| Crystal | Symmetry | Case | Theory | Result |
|---|---|---|---|---|
| GaN | - | substitutional Pd impurity at the Ga site, charge +1, spin 1, about C3v symmetry, nucleus: Ga with 4 N at 1.93 to 2.00 Å, 3.23 Å from the atom with the most spin, mean of 3 alike | DD-PBE0 on HSE06 geometries | quadrupole coupling eQVzz/h of ⁶⁹Ga 17.2 MHz; net spin on the atom (in its Voronoi cell) 0.004 electrons |
| beta-Ga2O3 | C2/m | Be on Ga's site next to In on Ga's site, charge 0, spin 1/2, on the Ga site with 4 O at a mean 1.84 Å and the Ga site with 6 O at a mean 2.00 Å, about C1 symmetry, nucleus: Ga with 6 O at 1.91 to 2.10 Å, 2.1 Å from the atom with the most spin | HSE06 | quadrupole coupling eQVzz/h of ⁶⁹Ga 18.8 MHz; field-gradient asymmetry η 0.26; net spin on the atom (in its Voronoi cell) -0.006 electrons; net s spin on the atom (in its PAW sphere) -0.003 electrons; net p spin on the atom (in its PAW sphere) -0.005 electrons |